| compound | symmetry | case | functional | remark | result |
|---|---|---|---|---|---|
| Mo | Im-3m | substitutional Ag on the Mo site at the 1/2⟨111⟩ screw dislocation, Burgers vector 1/2⟨111⟩, line along ⟨111⟩, one defect per 8.1 Å of line | DFT (PBEsol) | - | Ag nearest-neighbour distance at the dislocation core 2.69 Å; Löwdin atomic charge of Ag at the dislocation core 0.55 e; distance of the lowest-energy site from the dislocation core centre 1.6 Å; Voronoi excess volume of its most favourable core site before segregation 3.3 % |
| CH2NC* ⟶ CHNC* + H* at the Ni-terminated (100) facet of δ-phase Ni2Si (lattice constants b < a < c) | - | - | optB88-vdW//rev-vdW-DF2 | the same calculation in rev-vdW-DF2 missed its lab check | energy barrier for the surface reaction from the adsorbed initial state 0.87 eV |
| C | Fd-3m | in uniaxial strain normal to (111), lateral lattice held | DFT (r2SCAN) | - | length of the most stretched C–C bond at 0% tensile strain 1.541 Å; length of the most stretched C–C bond at 1.2% tensile strain 1.559 Å; length of the most stretched C–C bond at 3% tensile strain 1.588 Å; length of the most stretched C–C bond at 6% tensile strain 1.641 Å; length of the most stretched C–C bond at 9% tensile strain 1.702 Å; length of the most stretched C–C bond at 12% tensile strain 1.774 Å |
| reaction H2* → 2 H* on Ru(0001) precovered with 2.5 chd per nm² | - | 1.59 nm² cell, chd: 1,3-cyclohexadiene | rev-vdW-DF2 | this method missed its lab check on clean surfaces' barriers; the clean surface's cell may differ in width | ΔE_TS relative to the clean surface (gas-phase reference for both) 0.22 eV |
| a 2-atom Cu cluster on monolayer 1T-HfS2 | - | lowest flat-lying form | r2SCAN+rVV10 | - | shortest Cu-Cu internuclear distance in the cluster 2.43 Å; minimum distance to surface S atoms 2.16 Å; cluster net charge from Bader analysis 0.90 e; Hirshfeld net spin population N↑ − N↓ of the cluster 0.0 μ_B; binding energy of the cluster to the surface, relative to the free cluster in the same frozen geometry (positive if bound) 3.13 eV |
| SiH4 adsorbed on Si(111), with one OH on each top Si atom | - | coverage 0.87 per nm², intact | RPA@PBEsol//r2SCAN+rVV10 | not checked against measurements; an idealized termination | adsorption energy, defined as E(adsorbate/surface) − E(surface) − E(free adsorbate) -0.14 eV |
| Cu | Fm-3m | Ag solute atom at the (100) surface, unreconstructed, with the step along [011], on the vicinal (9 -1 1) surface with terraces 11.4 Å wide, one Ag per 7.6 Å of step, with Ag attached to the step as an adatom | DFT (PBEsol) | - | Δz above the unrelaxed step-edge atoms 0.12 Å; signed horizontal distance from the ideal, unrelaxed step edge (downhill positive) 2.51 Å; minimum Ag-Cu distance 2.57 Å |
| Ni_2 cluster on the clean InP(110) surface | - | lowest form found, including any reaction with the surface | HSE06+D3(BJ)//r2SCAN+rVV10 | the same calculation in r2SCAN+rVV10 missed its lab check; an atom lies within the surface; it reacts with the surface, and a lower structure may well be missing | per-atom dissociation energy of the supported cluster into isolated adatoms 0.45 eV; E_b/n relative to isolated gas-phase atoms (positive = bound) 3.29 eV |